DFT results

According to HSE06//r2SCAN+rVV10, the reaction 1/2 F2(g) → F(surface) on Si(111), with one F on each top Si atom, after adsorbing 6.9 F per nm² (1.15 nm² cell) (remark: r2SCAN+rVV10 missed its lab check on metals; a rebuilt layer, which a real surface needn't reach) has an avg. reaction energy, zero to current coverage of -3.77 eV and a mean differential reaction energy over the coverage step from 5.2 per nm² to this coverage of -3.86 eV. According to RPBE-D3//r2SCAN+rVV10, MgCp2 adsorbed on Si0.5Ge0.5(100), with OH on each dimer's Si and H on its Ge, on alternate sides of the row (coverage 0.82 per nm², intact) (remark: not checked against measurements; one random arrangement of the alloy) has an adsorption energy, defined as E(adsorbate/surface) − E(surface) − E(free adsorbate) of -0.75 eV. According to RPBE//r2SCAN+rVV10, the etch step (*O)TiF3 + HF(g) + H2O(g) → *OH + H2O(g) + TiF4(g) (HF breaking the last Ti-O back bond, with H2O as the proton's relay; once the site has reacted with 2 HF; Ti in place of the reacting Si atom; the site also has a dative bond to *OH) on (101)-oriented α-cristobalite SiO2 with 4.9 single surface silanol groups per square nanometer (1.63 nm² cell) (remark: not checked against measurements) has an energy of co-adsorption of both molecules prior to reaction (exothermic negative) of -0.82 eV. At the RPBE on r2SCAN geometries level, the recoil ejection of ZnBr from the surface of reconstructed a-InGaZnO4 surface with OH, where Br has displaced OH at 6.9 per square nanometre (kick along the outward normal to the group ZnBr as a whole with ligands that it shared with its neighbours, which has 2 Zn-O, 1 Zn-Br, 1 Br-In and 1 Br-Zn bonds to the surface and whose Zn lies 1.66 Å below the highest atom, 1.16 nm² cell at 0 K) (remark: not checked against measurements; a learned potential made the glass) shows a frozen-fragment dissociation energy for loss of neutral ZnBr of 4.50 eV. At the LC-ωPBE-D3(BJ)/SMD//B3LYP-D4 level, the NH3-assisted oxidation by H2O2 in water of the Ge-Si bond in a Ge(SiH3)3-SiH3 cluster representing SiGe (3 further explicit waters, etchant at 1 mol/L, its parts already together, multistep oxidation) (remark: this method missed its lab check) shows a Gibbs energy ΔG of the post-reactive complex relative to the reactants at infinite separation (25 °C) of -364.6 kJ/mol. At the PBEsol on r2SCAN geometries level, an added magnesium atom in borosilicate glass with B:Si = 4:15 (charge +1, Fermi level at mid-gap, mean over cells' lowest sites) (remark: not checked against measurements; the glass is a bond-switching model) shows an E_sol vs. bulk Mg of 0.83 eV and an E_sol (ref. free Mg atom) of -0.88 eV. According to HSE06 on r2SCAN geometries, an O atom (bonded to 1 In and 2 Ga; 3.07 Å from the defect) at an O vacancy (charge +2; the missing O was bonded to 3 In and 1 Ga; nearest metals In at 2.0 Å, In at 2.1 Å, Ga at 2.3 Å, In at 2.5 Å and Ga at 3.3 Å) in amorphous indium gallium oxide with an atomic In:Ga ratio of 1:1 (remark: such values missed their lab check; a learned potential made the glass; the sign means little, as η is near 1) has a ¹⁷O quadrupole coupling constant (C_Q) of 3.96 MHz. At the r2SCAN+rVV10 level, the reaction SiH2Cl* + H* → SiH2* + HCl(g) (elimination from an adsorbed fragment; the group's Cl leaves with the other site's H) at two bonded surface atoms (Si-SiH2Cl and C-H) on otherwise hydrogen-covered (11-20) face of 4H-SiC (1.07 nm² cell) (remark: not checked against measurements; the reference surface relaxed to a lower form) shows an E_a of 3.65 eV and a reverse barrier height measured from the adsorbed product state of 0.78 eV. At the rev-vdW-DF2 level, the reaction Rh(acac)(cod)* → Rh(CH3C(O)CHC(CH2)O)(cod)* + H* on Rh(111) precovered with 5.7 CO per nm² (1.57 nm² cell, acac: acetylacetonate, cod: 1,5-cyclooctadiene) (remark: this method missed its lab check on clean surfaces' barriers) shows an activation energy (E_a) relative to the adsorbed reactant state of 0.45 eV and a transition-state energy relative to that on the clean surface, both referenced to the gas phase of -0.16 eV. According to DD-PBE0 on HSE06 geometries, the (Sr_Hf + W_Hf) complex in baddeleyite-type hafnium(IV) oxide (charge -2, spin 1, about C1 symmetry, nucleus: Hf with 7 O at 1.95 to 2.35 Å, 3.43 Å from the atom with the most spin) has a N↑ − N↓ in the atom's Voronoi cell of 0.016 electrons. According to DD-PBE0 on HSE06 geometries, the (Ge_La + N_O) complex in hexagonal lanthanum sesquioxide (P-3m1, No. 164) (charge +3, spin 1/2, on the O site with 4 La at a mean 2.39 Å, about C1 symmetry, nucleus: Ge with 3 O at 1.75 to 1.77 Å and 1 N at 1.91 Å, part of the defect, 1.91 Å from the atom with the most spin) has a ⁷³Ge quadrupolar coupling constant of 31.2 MHz and a N↑ − N↓ in the atom's Voronoi cell of 0.001 electrons. According to HSE06 on r2SCAN+rVV10 geometries, wurtzite AlN with Sr on 12.5% of the cation sites and Ti on 12.5% of the cation sites (stress-free, one quasi-random Al36Sr6Ti6N48 cell, uniform polarization reversal through the layered hexagonal structure) has a calculated band gap (at the transition state) of 2.49 eV. At the r2SCAN on HSE06 geometries level, the (C_Ge + V_Ge) complex in diamond-cubic germanium (Fd-3m, No. 227) (at the measured lattice, charge -1, spin 1/2, about Cs symmetry, nucleus: Ge with 1 C at 1.99 Å and 3 Ge at 2.48 to 2.51 Å, 1.99 Å from the atom with the most spin, mean of 3 alike) (remark: sensitive to the k-mesh; the isotropic part lacks core polarization) shows an isotropic ⁷³Ge hyperfine constant of 9.01 MHz and an anisotropic ⁷³Ge hyperfine coupling constant b (A∥ = a + 2b) of -0.58 MHz. At the DFT-PBEsol level, the band of the Si-Cl stretch of Cl bonded to Si (one mode per cell) at the reacting site before the step Cl* + H* → HCl(g) (at neighbouring atoms of two dimers in one row (Si-Cl and Si-H)) on otherwise clean Si0.75Ge0.25(001)-2×1 (2.4 nm² cell) (remark: not checked against measurements; rough, from few k-points) shows an in-plane IR intensity per cell (x + y) of 24 km/mol. According to r2SCAN+rVV10, a loss peak (mostly the symmetric stretch of H bonded to Mo and Si; the lower in wavenumber of 2 such) in the infrared difference spectrum (after less before, reacting groups only, field normal to the surface, 20 cm-1 line width) of the step SiH2Cl* → SiH2* + Cl* (earlier: SiH2Cl2 dissociates at its bond to Cl) on pristine Mo(110) (1.1 nm² cell) (remark: such values missed their lab check in r2SCAN+rVV10; the product may have lower forms) has a harmonic frequency of 1512 cm-1. According to DFT-HSE06, Ta on Al's site in alpha-Al2O3 (R-3c) (charge 0, spin 1, about C3 symmetry, nucleus: Al with 6 O at 1.81 to 1.99 Å, 3.25 Å from the atom with the most spin, mean of 3 alike) has an e²qQ/h of ²⁷Al of -3.58 MHz, a quadrupole asymmetry parameter of 0.86, a N↑ − N↓ in the atom's Voronoi cell of 0.006 electrons, a s contribution to the site's PAW-sphere spin magnetisation of 0.002 electrons, an atomic p spin population ρ_p (PAW sphere) of 0.002 electrons and a d-projected spin magnetization within the atom's PAW sphere of 0.002 electrons.